Y3ScO (space group R-3m) by r2SCAN+rVV10 => density of states within about 0.4 eV of the Fermi energy 1.157 states/eV per atom
La2Ir4CuP3 (space group No. 115), substitutional As on the P site (5-fold site), 1 in every 9 substituted by r2SCAN meta-GGA => substitutional energy 0.57 eV
Zr7TaC4N4 (space group No. 6), substitutional Bi on the Zr site (site 3 of 7), 1 in every 21 substituted by r2SCAN+SOC => density of states within about 0.4 eV of the Fermi energy 0.281 states/eV per atom
MgLa12In3 (space group No. 123), neutral vacancy on the La sublattice (site 4 of 5), pure-element reservoirs, 32-atom supercell by PET-MAD-S 1.6 (machine-learned potential) => formation enthalpy 0.88 eV
AlN (space group R3m), P substituting for N (site 2 of 5), 1 in 35 by HSE06 hybrid DFT => computed largest spacing between adjacent energy levels near the Fermi level 4.298 eV, computed gap between the highest occupied and lowest unoccupied levels 4.298 eV; vs experiment: undoped AlN (2H, P63mc): band gap = 6.2 eV (300 K)
NiB (nickel monoboride) (space group No. 141), (110)-oriented surface, t_film = 5.2 Å by PBEsol+DMFT => max. long-lived d moment (PM state) 0.053 μ_B, maximum equal-time d-shell moment 1.073 μ_B, quasiparticle mass renormalisation 1.205
Y3Fe2Co6Ni (space group No. 12), neutral vacancy on the Y sublattice (16-fold site), 36-atom simulation cell by DFT (PBEsol) (remark: doubtful: it relaxed to a cell whose proportions differ from the given one's by over 8%) => density of states within about 0.4 eV of the Fermi energy 1.221 states/eV per atom, spin polarization near the Fermi level -47.57 %, total spin magnetic moment of the cell 34.83 μ_B, maximum site-projected spin moment 2.441 μ_B
In5AlAs6 (space group C2) by DD-r2SCANH => computed largest spacing between adjacent energy levels near the Fermi level 0.831 eV, computed gap between the highest occupied and lowest unoccupied levels 0.831 eV
In5AlAs2P4 (space group No. 1) by PET-OMAD-S (machine-learned potential) => E_form -0.25 eV atom⁻¹
Pd3In2As (space group Cmc21), (100) surface, 5.8 Å film by DFT (PBEsol) (remark: doubtful: the cells may differ in a second way, such as a distortion that only some of them made, so their differences needn't come from the stated change) => surface energy 1.07 J m⁻²
Y2VAsO8 (space group No. 119) by DFT (PBEsol) => bulk modulus K 137 GPa
Co2Ag2Cu (space group C2/m), (001) surface, 5.5 Å film by HSE12s (remark: doubtful) => workfunction 4.23 eV